Computed values

C6H12N2O5 in No. 15 by r2SCAN+rVV10 → enthalpy of formation -0.54 eV/atom
NiPdNbTe3 in No. 11 by r2SCAN+rVV10 → enthalpy of formation -0.46 eV/atom
LaMgAuZn in No. 216 by DFT (r2SCAN) → enthalpy of formation -0.55 eV/atom
Rb3AcPu2Te6 in No. 12 by r2SCAN+rVV10 → enthalpy of formation -1.55 eV/atom
CaB2S4 in No. 148 by DFT (r2SCAN) → enthalpy of formation -1.02 eV/atom
V2GaAl2 in No. 15 by DFT (r2SCAN) → enthalpy of formation -0.24 eV/atom
C13H11ClO3S in No. 2 by r2SCAN+rVV10 → enthalpy of formation -0.20 eV/atom
Na3Sr3SbAs2 in No. 189 by r2SCAN+rVV10 → enthalpy of formation -1.05 eV/atom
MoGaAl in No. 1 by DFT (r2SCAN) → enthalpy of formation -0.18 eV/atom
BaCu4Te3 in Cmcm by DFT (r2SCAN) → enthalpy of formation -0.56 eV/atom
CaLaP in No. 139 by r2SCAN+rVV10 → enthalpy of formation -1.11 eV/atom
Sb2PoSe2 in No. 160 by r2SCAN+rVV10 → enthalpy of formation -0.21 eV/atom
BaCaZnF6 in No. 74 by DFT (r2SCAN) → enthalpy of formation -3.63 eV/atom
NiRh2Ir3 in No. 15 by DFT (r2SCAN) → enthalpy of formation 0.01 eV/atom
Li4CrU3S8 in No. 12 by DFT (r2SCAN) → enthalpy of formation -1.61 eV/atom
HgBiAs in No. 160 by r2SCAN+rVV10 → enthalpy of formation 0.07 eV/atom